Ca3Y2SiS4 (C2/m) was studied in r2SCAN, where its bulk modulus K equals 63 GPa.